Simulation summary

Sc2TaC2 [P-3m1, no. 164] | r2SCAN | V/N 14.4 Å³ per atom